The reaction [C2H3O2]* + RuCpEt(CO)2 → [C2H3O2]Ru(C5H5)Et(CO)* + CO (RuCpEt(CO)2 = dicarbonyl(cyclopentadienyl)(ethyl)ruthenium) at a full inhibitor layer of acetic acid (bound by AcOH + NH2* → C2H3O2* + NH3; 4.3 per nm²), less one molecule per cell, on amorphous Si3N4 with 4.3 NH2 and 4.3 NH per nm² (1.16 nm² cell, gas at 10 Pa) was studied in transition-state theory on ωB97M-V//r2SCAN+rVV10 (remark: not checked against measurements; an unconfirmed saddle; its edge-sharing tetrahedra may be unusually reactive; one patch of a glass that a learned potential made; the slab has a lower form; with estimated vibrations), where its lg(r$_{net}$ / s⁻¹) per site, competing pathways excluded, T = 150 °C equals -24.7, its lg(r$_{net}$ / s⁻¹) per site, competing pathways excluded, T = 250 °C equals -20.6 and its lg(r$_{net}$ / s⁻¹) per site, competing pathways excluded, T = 350 °C equals -17.7.

The reaction Cl* + aniline → NHPh* + HCl on chlorine-functionalized SiO$_2$(101) in the α-cristobalite phase with 4.9 Cl per nm² (lateral cell area 1.63 nm², under 10 Pa of gas) was studied in transition-state theory on rev-vdW-DF2//r2SCAN+rVV10 (remark: this method missed its lab check on sticking probabilities), where its lg(r$_{net}$ / s⁻¹) per site, competing pathways excluded, T = 150 °C equals -10.7, its lg(r$_{net}$ / s⁻¹) per site, competing pathways excluded, T = 250 °C equals -8.9, its lg(r$_{net}$ / s⁻¹) per site, competing pathways excluded, T = 350 °C equals -7.7 and its lg(r$_{net}$ / s⁻¹) per site, competing pathways excluded, T = 450 °C equals -6.8.

The reaction Ru(chd)(CO)3 → Ru(chd)(CO)2* + CO* (Ru(chd)(CO)3 = tricarbonyl(1,3-cyclohexadiene)ruthenium) at a full inhibitor layer of bis(dimethylamino)dimethylsilane (bound by SiMe2(NMe2)2 → SiC6H17N2* + ½ H2; 1.9 per nm²) on clean Ru(0001) (lateral cell area 1.57 nm², under 10 Pa of gas) was studied in transition-state theory on optB88-vdW//r2SCAN+rVV10 (remark: not checked against measurements; from a constrained structure, not a true saddle; the inhibitors move aside, over an unknown barrier; the rate leaves out the wait in a deeper state, so may be far too fast; the top may be a constrained point on the way into the layer; with estimated vibrations), where its lg(r$_{net}$ / s⁻¹) per site, competing pathways excluded, T = 150 °C equals -5.6, its lg(r$_{net}$ / s⁻¹) per site, competing pathways excluded, T = 250 °C equals -4.9 and its lg(r$_{net}$ / s⁻¹) per site, competing pathways excluded, T = 350 °C equals -4.5.

Within transition-state theory on optB88-vdW//r2SCAN+rVV10, the reaction [C2H3O2]* + MoCl5 → Cl* + [C2H3O2]MoCl4* at a full inhibitor layer of acetic acid (bound by AcOH → C2H3O2* + ½ H2; 7.4 per nm²) on clean W(110) (lateral cell area 1.48 nm², under 10 Pa of gas) (remark: not checked against measurements; each molecule is taken to wait as the bound ion; the adsorbed precursor is ionized, so this holds only at about one per cell; the product can fall back, so it assumes a further step that takes 1 s; with estimated vibrations) is found to have a lg(r$_{net}$ / s⁻¹) per site, competing pathways excluded, T = 250 °C of -16.9, a lg(r$_{net}$ / s⁻¹) per site, competing pathways excluded, T = 400 °C of -12.0 and a lg(r$_{net}$ / s⁻¹) per site, competing pathways excluded, T = 550 °C of -11.9.

The reaction C5HF6O2* + H* → Hhfac at a full inhibitor layer of hexafluoroacetylacetone (enol) (bound by Hhfac + OH* → C5HO2F6* + H2O; 2.7 per nm²) on amorphous Al2O3 with 7.2 OH per nm² (1.11 nm² cell) was studied in transition-state theory on HSE06-D3(BJ)//r2SCAN+rVV10 (remark: r2SCAN+rVV10 missed its lab check on layers' densities and losses; one patch of a glass that a learned potential made; the loss may only thin the layer; the slab has a lower form), where its lg(r$_{net}$ / s⁻¹) per site, competing pathways excluded, T = 150 °C equals 0.5, its lg(r$_{net}$ / s⁻¹) per site, competing pathways excluded, T = 250 °C equals 3.0, its lg(r$_{net}$ / s⁻¹) per site, competing pathways excluded, T = 350 °C equals 4.7 and its lg(r$_{net}$ / s⁻¹) per site, competing pathways excluded, T = 450 °C equals 5.9.